Computed values

YZrCu$_{2}$Ga$_{2}$(11$\bar{2}$0) surface (No. 187), film 6.4 angstroms in thickness
functional: optB88-vdW
remark: doubtful: it includes the strain energy of another functional's geometry
surface energy: 1.80 J m⁻²

KOsF$_{6}$(11$\bar{2}$0) surface (No. 148), film 3.8 angstroms in thickness
functional: r2SCAN
electron affinity (EA): 5.67 eV

Sr2SbBr (R-3m)
functional: HSE06
E$_{f}$: -1.63 eV atom⁻¹

Fe3PtNi2 (Pmma), (100) surface, 5.5 Å film
functional: PBEsol
mean distance to the closest neighbouring atom: 2.457 angstrom
separation of the film's two opposite outermost atomic planes: 3.751 angstrom
shortest nearest-neighbor distance: 2.390 angstrom

Fe$_{6}$PdNi$_{5}$(010) surface (No. 65), film 15.9 angstroms in thickness
functional: PBEsol
average DOS within approximately ±0.2 eV of the Fermi level: 0.793 states/eV per atom
spin polarization ratio near the Fermi energy: -50.29 %
maximum spin magnetic moment on a single atom: 2.998 μB

ScTiAg$_{4}$(110) surface (No. 123), film 9.7 angstroms in thickness
functional: HSE06
remark: doubtful: it includes the strain energy of another functional's geometry
surface energy: 1.11 J m⁻²

Ca$_{2}$Ag$_{2}$Te$_{2}$ICl (No. 12)
functional: r2SCAN+D3(BJ)
crystallographic density D$_{x}$: 4.950 g/cm3
mean distance to the closest neighbouring atom: 2.855 angstrom
a: 27.89 angstrom
b lattice parameter: 4.486 angstrom
c-axis lattice parameter: 7.727 angstrom
interaxial angle β in the conventional cell: 98.09 degrees

Pb$_{2}$OClI (No. 12), S-on-O substitution (SO), 1 in every 6 substituted
functional: PBEsol
ΔE$_{sub}$: 1.68 eV

Zr3SnN (Cmcm), Ti substituting for Sn, 1 in 6
functional: r2SCAN+SOC
average DOS within approximately ±0.4 eV of the Fermi level: 0.551 states/eV per atom

ZrCuGe (No. 139)
functional: HISS
bulk modulus B$_{0}$: 140 GPa

Ta$_{5}$W$_{4}$Al(101) surface (No. 123), film 9.6 angstroms in thickness
functional: PET-OMat-S (machine-learned potential)
surface energy: 3.07 J m⁻²

Rh$_{4}$Co(10$\bar{1}$1) surface (No. 166), film 4.6 angstroms in thickness
functional: PBEsol
average DOS within approximately ±0.2 eV of the Fermi level: 1.661 states/eV per atom
spin polarization ratio near the Fermi energy: -16.90 %
maximum spin magnetic moment on a single atom: 1.875 μB

monoclinic potassium gold(III) chloride (KAuCl₄) (P2₁/c), neutral point defect Kᵢ, 24-atom supercell, elemental reference states
functional: r2SCAN
E$_{form}$: -2.67 eV

Zr$_{2}$WMoS$_{8}$ (No. 6), Ta-on-Zr substitution (TaZr) (site 2 of 2), 1 in every 8 substituted
functional: rVV10
average DOS within approximately ±0.4 eV of the Fermi level: 0.585 states/eV per atom

Cr$_{3}$Al$_{4}$(100) surface (No. 139), film 7.5 angstroms in thickness
functional: optB86b-vdW
remark: doubtful
average DOS within approximately ±0.2 eV of the Fermi level: 0.729 states/eV per atom
spin polarization ratio near the Fermi energy: -11.59 %
maximum spin magnetic moment on a single atom: 3.108 μB

ordered Mg$_{0.5}$Cd$_{0.5}$S (No. 8)
functional: TASK
calculated min. direct gap: 3.823 eV